Calculated properties

GGA-PBEsol predicts that LuO3 (Cmcm) ((001) biaxial strain, ε = +1%) has a min. optical phonon freq. at Γ (imag. as negative) of -218.0 cm^-1.
PET-OMAD-S (machine-learned potential) predicts that Mo2W3Nb4 (P-3m1) has a bulk modulus of 218 GPa.
GGA-PBEsol gives TiLi2K2Se4 (C222) a low-frequency dielectric constant of 11.
PET-OMAD-S (machine-learned potential) predicts that HgAsAlSeTe3 (P1) (remark: without LO-TO splitting) has a highest-frequency Γ mode without LO–TO splitting of 378 cm^-1.
HSE06 hybrid DFT predicts that ordered In0.5GaAl0.5O3 (R-3) (under 2.5 GPa pressure) has a theoretical lowest direct bandgap of 4.719 eV.
vdW-DF2 predicts that HfIn5Pt4 (C2/m) (remark: doubtful: it includes the strain energy of another functional's geometry) has a formation energy referenced to the P-3m1 phases of Hf3Pt2 and In3Pt2 of -43.11 meV/atom.
N12 predicts that AgCuGeS2Te (Cm) has an E_form of -0.2 eV per atom.
HSE06 hybrid DFT predicts that AlBN2 (P3m1) (under +2.25% shear between [11-20] and [1-100]) has a theoretical Eg of 5.4 eV.
r2SCAN meta-GGA predicts that TiScMg (I4mm) has a bulk resistivity at room temperature of 28 micro-ohm cm.
GGA-PBEsol gives CaSnF6 (P312) a min. optical phonon freq. at Γ (imag. as negative) of 81.54 cm^-1, a direction-averaged optical dielectric constant of 2.135, a directionally averaged long-wavelength refractive index of 1.461 and a birefringence n∥ − n⊥ relative to the optic axis of 0.022.
MACE-MPA-0 (machine-learned potential) gives ordered Al0.25In0.75P0.25As0.25Sb0.5 (Cm) a cell volume per atom of 30 A^3/atom.
GGA-PBEsol predicts that ZnNb2Hf2 (I4/mmm) has a mean density of states in a window of roughly ±0.4 eV centred on EF of 0.959 states/eV per atom and a maximum phonon frequency at Γ (simulation cell) of 221.5 cm^-1.
r2SCAN meta-GGA gives PbGe4SSe4 (R3m) (remark: without LO-TO splitting) a highest-frequency Γ mode without LO–TO splitting of 243 cm^-1.
GGA-PBEsol predicts that ZnTe ((001) biaxial strain, ε = -1%) has a strain energy of 1.188 meV/atom and a half-trace of the in-plane stress tensor (compression negative) of -0.690 GPa.
r2SCAN meta-GGA gives In4Bi (P-3m1) (-1.6% uniaxial strain along [1-100]) a lattice parameter a of 3.435 Å, a unit-cell parameter c of 13.40 Å, a D_calc of 7.990 g/cm³, a ⟨dNN⟩ of 3.308 Å, a distance from indium to the closest atom in its first coordination shell of 3.273 Å and a longest In–neighbour distance in the first coordination sphere of 3.509 Å.
GGA-PBEsol predicts that V6CN2 (P312) has an E_form of -0.9 eV per atom.